[WC] cubic Pt2AgCu in Fm-3m: density of states within about 0.2 eV of the Fermi energy = 0.999 states/eV per atom, avg. Fermi velocity vF = 3.015 10⁵ m/s